Calculated properties

Compound  Symmetry  System  Theory  Remark  Static dielectric constant
Zn4InGaO7  P6_3/mmc, #194  +2% uniaxial strain parallel to [1-100]  PBEsol  doubtful  11.4